## GaCu$_{2}$Zr (space group Fm-3m)
DFT-PBEsol results
Poisson's ratio from the Hill-averaged bulk and shear moduli: 0.370
longitudinal acoustic velocity (polycrystalline average): 4.914 km/s
polycrystalline transverse sound velocity: 2.233 km/s
Debye temperature from elastic wave velocities: 307.3 K

## Pt2NiZn (space group Cmmm)
DFT-PBEsol results
Poisson's ratio from the Hill-averaged bulk and shear moduli: 0.333
longitudinal acoustic velocity (polycrystalline average): 4.662 km/s
polycrystalline transverse sound velocity: 2.335 km/s
Debye temperature from elastic wave velocities: 329.0 K

## AlNbO4 (space group F-43m)
DFT-HSE06 results
Poisson's ratio from the Hill-averaged bulk and shear moduli: 0.396
longitudinal acoustic velocity (polycrystalline average): 7.827 km/s
polycrystalline transverse sound velocity: 3.248 km/s
Debye temperature from elastic wave velocities: 382.5 K

## VWTaRu (space group F-43m)
DFT-PBEsol results
Poisson's ratio from the Hill-averaged bulk and shear moduli: 0.316
longitudinal acoustic velocity (polycrystalline average): 5.365 km/s
polycrystalline transverse sound velocity: 2.783 km/s
Debye temperature from elastic wave velocities: 377.2 K

## Na$_{2}$KSb (space group Fm-3m)
PBEsol+D3(BJ) results
Poisson's ratio from the Hill-averaged bulk and shear moduli: 0.186
longitudinal acoustic velocity (polycrystalline average): 3.816 km/s
polycrystalline transverse sound velocity: 2.370 km/s
Debye temperature from elastic wave velocities: 261.7 K

## InY$_{3}$N (space group Pm-3m)
DFT-HSE06 results
Poisson's ratio from the Hill-averaged bulk and shear moduli: 0.192
longitudinal acoustic velocity (polycrystalline average): 5.627 km/s
polycrystalline transverse sound velocity: 3.475 km/s
Debye temperature from elastic wave velocities: 406.4 K

## K$_{2}$SiCl$_{6}$ (space group Fm-3m)
WC results
Poisson's ratio from the Hill-averaged bulk and shear moduli: 0.263
longitudinal acoustic velocity (polycrystalline average): 3.426 km/s
polycrystalline transverse sound velocity: 1.942 km/s
Debye temperature from elastic wave velocities: 220.7 K

## In2Sc5TiAg4 (space group I4/mmm)
DFT-PBEsol results
Poisson's ratio from the Hill-averaged bulk and shear moduli: 0.344
longitudinal acoustic velocity (polycrystalline average): 4.446 km/s
polycrystalline transverse sound velocity: 2.168 km/s
Debye temperature from elastic wave velocities: 268.3 K